Calculated properties

crystal; symmetry; system; theory; remark; result
Ga₇AlAs₈; F4̄3m, cubic; Hf_{Ga}, ordered alloy, 24g Wyckoff site, 4-fold As coordination, average bond length 2.46 Å; HSE06; this method missed its lab check; "highest stable charge 1 e; lowest stable charge 0.00 e"
bare β-Si₃N₄ (101̄0) surface; -; "C atom (in C3H9Si; bonded to 3 H and Si; C-Si 1.88 Å) of reacted SiMe3Cl (split into C3H9Si (on N) and Cl (on Si)), coverage = 0.76/nm2"; r2SCAN+rVV10; other products may be lower; "bond length C-H 1.09 Å; height above the adsorbate-free surface's top heavy atom 2.5 Å"
SiC; P6₃mc, hexagonal; oxygen occupying the carbon site at a single Shockley fault with (3,1) stacking on the (0001) plane, 4H, Zhdanov sequence towards the Si face, q = 0; HSE06 on r2SCAN geometries (VASP); "not checked against measurements; a lower structure may be missing"; "segregation energy (on the site nearest the fault plane, negative if bound, from the bulk's cubic site) -0.015 eV; segregation energy (on the lowest site near the fault, negative if bound, from the bulk's cubic site) -0.039 eV"
Al(CH₃)₂Cl_ad → Al(CH₃)Cl_ad + CH₃_ad on F-precovered Al₃Ta(110) (Al-term., 15.1 F_ad/nm²); -; 1.4 nm² surface supercell; harmonic transition-state theory on optB88-vdW//rev-vdW-DF2; "the same calculation in rev-vdW-DF2 missed its lab check on clean surfaces' barriers; the layer has a lower arrangement that the search missed; the saddle has no imaginary mode on a rigid slab; the surface itself rearranges; counts from the reactant's rearranged layer; the search may have missed a lower arrangement of the layer; may include a further rebuilding of the surface; any barrier to entering the layer is left out; may be too fast, as any rise to the separated fragments isn't counted"; log10 of the reaction probability per collision from the gas (300 °C, if the layer doesn't block it) -7.3
α-Al2O3; R-3c; Ge on Al's site next to Ge on Al's site, charge 0; r²SCAN; such values missed their lab check, which had only other elements; "initial-state Al 2p binding-energy shift from the perfect crystal (mean over 2 atoms 2.8 Å from the defect's centre) 0.00 eV; initial-state Al 2p binding-energy shift from the perfect crystal (mean over 3 atoms 3.0 Å from the defect's centre) -0.03 eV"
SiO₂ on (111)-oriented Si; -; "O atom (bonded to 2 Si at 1.62 to 1.66 Å with an angle of 135°; 3.5 Å from the defect's centre; 0.5 Å into the amorphous SiO2 from the interface) at a Si dangling bond (backed by three Si, a centre of the Pb family) (charge -1; 0.7 Å into the Si from the interface) in a stack"; HSE06; one small model of the interface; intrinsic-atomic-orbital (IAO) charge of O (ground state) -0.90 e
HfOsP; P6̄2m, hexagonal; -; RPBE; "not checked against measurements; the lattice has imaginary phonons at 295 K in one or more functionals"; "ballistic conductance per area (across the (0001) plane) 0.734 ×10¹⁵ S/m²; ballistic conductance per area (across the (10-10) plane) 0.278 ×10¹⁵ S/m²; ballistic conductance per area (across the (11-20) plane) 0.276 ×10¹⁵ S/m²; ballistic conductance per area (across the (10-11) plane) 0.628 ×10¹⁵ S/m²; ballistic conductance per area (mean over all planes) 0.469 ×10¹⁵ S/m²"
hydroxylated hexagonal La2O3(0001), with 10.0 OH per nm²; -; band of the O-H stretch of hydrogen-bonded OH bonded to two La (one mode per cell) at the reacting site before the step O-H* + HfCl4 → O-HfCl3* + HCl, 1.2 nm² cell; PBEsol; "such values missed their lab check in r2SCAN+rVV10; one of several forms of this termination"; harmonic wavenumber 3478 cm-1
GaAs; F4̄3m, cubic; substitutional Ni on the Ga site at a perfect screw dislocation, Burgers vector 1/2⟨110⟩, line along ⟨110⟩, core structure: glide set, reconstructed with a double period, one defect per 16.0 Å of line; HSE06 on r2SCAN geometries; the same calculation in r2SCAN missed its lab check in Si; "binding energy to the dislocation (positive if they attract, Fermi level 0.17 eV above the valence band) 1.00 eV; binding energy to the dislocation (positive if they attract, Fermi level 1.16 eV above the valence band) 0.61 eV"
gaseous RhS; -; name: rhodium monosulfide; binary-encounter-Bethe (BEB) theory on G0W0 levels//ωB97X-D3(BJ); not checked against measurements; "peak total electron-impact ionization cross section 11.5 Å²; electron energy at the peak of the ionization cross section 66 eV"
hydroxylated monoclinic HfO₂(001) surface (7.6 bridging OH/nm²); -; "C atom (in C2H5Zn; bonded to 2 H, C and Zn) of the adsorbed product of the step O-H* + ZnEt2 → O-ZnEt* + C2H6, coverage = 0.95/nm2"; r2SCAN on r2SCAN+rVV10 geometries; the product may have lower forms; "Bader charge of C (ground state) -0.28 e; Bader charge of C (with the core hole, counting its charge) -1.14 e; adsorbate's gain of Bader electrons with the core hole (which overstates the charge transfer) 0.17"
pristine TiN(100); -; "C atom (bonded to 3 H and N; one of 2 alike) of intact adsorbed SiH3(NMe2), coverage = 0.86/nm2"; r2SCAN ΔSCF on r2SCAN+rVV10 geometries; not checked against measurements; initial-state part of the C 1s shift (relative to C bonded to 3 H and N in gaseous SiH3(NMe2), after adding the adsorbate-free surface's work function) -0.09 eV
AlN; -; C_{N}-Zr_{Al} associate, charge +1, spin 1/2, about C3v symmetry, nucleus: Zr with 3 N at 2.04 Å and 1 C at 2.10 Å, part of the defect, 2.1 Å from the atom with the most spin; DD-PBE0 on HSE06 geometries; the isotropic part lacks core polarization; axial ⁹¹Zr hyperfine coupling b (A∥ = a + 2b) -22.9 MHz
interstitial H in amorphous InGaZnO4; -; mean over 5 sites with 2 In around the site; HSE06; "a learned potential made the glass; not checked against measurements; in r2SCAN it would probably ionise first at some sites; a larger cell would probably lower r2SCAN's barrier at most sites"; lowest single-hop barrier (charge -1, from H on metal to a hydroxyl) 1.11 eV
reaction Ru(CH2CHCH2)2(cod)* + O* → Ru(cyclo[CCH2CH2CHCHCH2CH2CH])(CH2CHCH2)2* + OH* on Ru(0001) precovered with 7.5 O per nm²; -; 1.59 nm² cell, cod: 1,5-cyclooctadiene; optB88-vdW//rev-vdW-DF2; "the same calculation in rev-vdW-DF2 missed its lab check on clean surfaces' barriers; the barrier may be too high, as the path starts above the reactants' lowest state"; activation barrier from the separately adsorbed reactants 2.04 eV
Si; Fd-3m; interstitial Ag at the perfect screw dislocation, Burgers vector 1/2⟨110⟩, line along ⟨110⟩, core structure: glide set, reconstructed with a double period, one defect per 15.4 Å of line; r²SCAN; -; "distance from Ag to its nearest atom (at the core, charge +1) 2.49 Å; Löwdin charge of Ag (at the core, charge +1) 0.72 e; distance of its best site from the core's centre (charge +1) 0.8 Å; excess Voronoi volume of its best site in the clean core (charge +1) 4.7 %"
bilayer GaS (parallel, AbbA BccB → AbbA CaaC sliding); -; +2% equibiaxial strain, bottom-up stacking notation, uppercase anions; rev-vdW-DF2; not checked against measurements; "energy of a shear domain wall (Frenkel-Kontorova model) 0.693 eV/nm; energy of a tensile domain wall (Frenkel-Kontorova model) 1.092 eV/nm; width of a tensile domain wall (Frenkel-Kontorova model) 6.35 nm"
gaseous Nb(O)HEt2; -; name: diethylhydridooxoniobium; ωB97X-D3(BJ); -; "Nb-O distance 1.684 Å; Nb-H distance (center to ligand) 1.806 Å; Nb-C distance (center to ligand) 2.153 Å; C-Nb-C angle 93 degrees; C-Nb-H angle 120 degrees; C-Nb-O angle 107 degrees"
the gas-phase protolysis HfF4 + CH3CH(CH3)OH → Hf(CH3CH(CH3)O)F3 + HF; -; -; PBE0-D3(BJ)//ωB97X-D3(BJ); the same calculation in ωB97M-V missed its lab check on transition metals' reaction enthalpies; reaction enthalpy at 298 K 25.0 kJ/mol
amorphous InGaO_x (In/Ga = 2/1); -; "O atom (bonded to 3 In; 2.61 Å from the defect) at an O vacancy with one H 4.1 Å away (charge -1; as H on metal; the missing O was bonded to 1 In and 2 Ga; the metals nearest to the vacant site are In at 1.6 Å, In at 1.6 Å, In at 2.9 Å, In at 3.2 Å and Ga at 3.5 Å)"; r²SCAN; "not checked against measurements; a learned potential made the glass; metals trap two of the electrons, and in HSE06 such forms are almost never as stable as charge +1; without the cell's charged background, about 0.2 eV higher per unit of positive charge; with the core hole its sign may differ"; "initial-state O 1s binding-energy shift (relative to its element's mean in the defect-free film) 0.17 eV; initial-state O 1s binding-energy shift (relative to the same atom without the defect) 0.24 eV"
OH on Ir(211) in the presence of preadsorbed acac (1.6 ligands/nm²); -; 1.82 nm² cell, acac: acetylacetonate; rev-vdW-DF2; "this method missed its lab check on clean surfaces; the layer has a lower arrangement that the search missed; the search may have missed a lower arrangement of the layer; the clean surface's cell may differ in width"; change in adsorption energy from the clean surface (positive if weaker) 0.09 eV
gaseous Pt(OH)(acac); -; name: (acetylacetonato)(hydroxo)platinum; ωB97M-V//ωB97X-D3(BJ); -; "Pt 5d share of the orbital emptied by vertical ionization 52 %; O 2p share of the orbital emptied by vertical ionization 37 %; Pt 6s share of the orbital emptied by vertical ionization 7 %; root-mean-square radius of the orbital emptied by vertical ionization 1.6 Å"
elementary step Mo(acac)3* → Mo(acac)2* + acac* on Mo(110) with 1.1 acac nm⁻² preadsorbed; -; 1.75 nm² cell, acac: acetylacetonate; RPBE//rev-vdW-DF2; "the layer rearranges into a higher form than its reference, and a lower one may exist; the barrier may be far too high, as the path may not begin at the reactant's lowest pose; close to its periodic image, so may depend on the cell's size; the search may have missed a lower arrangement of the layer; no saddle, and the path may rise further"; energy of the proposed path's top above the adsorbed reactant 0.48 eV
OH-terminated α-cristobalite SiO₂(101) bearing 4.9 single Si–OH groups per square nanometer; -; "Cl atom (in Cl2H2O2W; bonded to W) of the adsorbed product of the step O-WCl3(OH)* + H2O → O-WCl2(OH)2* + HCl (earlier: WCl5 binds at O-H and loses Cl as HCl, then H2O replaces the grafted group's Cl with OH, releasing HCl), coverage = 0.61/nm2"; r2SCAN+rVV10; the product may have lower forms; "bond length Cl-W 2.26 Å; height above the adsorbate-free surface's top heavy atom 2.5 Å"